Crystal	Symmetry	Case	Functional	Remark	Result
Fr2RbH3	I4/mmm	-	r2SCAN	-	calculated band gap 2.53 eV
MgAg2Te2	P-3m1	-	r2SCAN	-	bulk modulus 53 GPa
VMoSi2Ge2	Cm	-	HSE06	-	volume 13.7 Å³/atom
La4Ga2Sn3Ge3	C2	-	LDA	doubtful: it includes the strain energy of another functional's geometry	formation energy -0.65 eV/atom
Li2ZnGeS4	I-42m	-	r2SCAN+SOC	doubtful	hole mass (harmonic mean over directions) 1.354 m_e
Sn2ZrSe6	R-3	(0001)-plane biaxial strain: -3.6%	rVV10	-	energy relative to the unstrained cell 18.64 meV/atom; mean in-plane stress, positive in tension -3.320 GPa
Ta2Mo3Ni	R-3m	-	PET-OMat-S (machine-learned potential)	-	volume 16.0 Å³/atom
Rb2HfF6	Fm-3m	-	PET-MAD-S 1.6 (machine-learned potential)	-	formation energy -3.68 eV/atom
Ta2W3Mo4	P-3m1	-	MACE-MPA-0 (machine-learned potential)	-	elastic constant C44 153.8 GPa; Poisson's ratio (Hill average) 0.332; longitudinal speed of sound in a polycrystal 5.855 km/s; transverse speed of sound in a polycrystal 2.934 km/s; elastic Debye temperature 386.4 K
RbLiMg3O4	Cm	-	PBEsol	-	static dielectric constant 9.3
ordered Ba0.5Ca0.5IrN	P-4m2	-	LDA	-	volume 17.6 Å³/atom
AlSiCN	P3m1	(0001)-plane biaxial strain: -2.4%	LDA	-	static dielectric constant 9.6